{"formula": "[PtI(H2O)3]⁺(aq)", "case": "square planar, singlet", "xc": "ωB97M-V/SMD//B3LYP-D4 with no outer waters", "partial charge on Pt from IAO population analysis [e]": 0.75, "IAO charge on the I ligand [e]": -0.43, "average IAO charge per water ligand [e]": 0.23, "q_IAO(most positive H) [e]": 0.458}